Simulation summary

At the HSE06 at r2SCAN's lattice level, the beryllium–phosphorus complex (Be_Si–P_Si) in 4H-SiC (4H polytype, charge -1, Cs symmetry) shows an interatomic distance d_P–C from the defect P, averaged over 3 adjacent C atoms of 1.807 Å.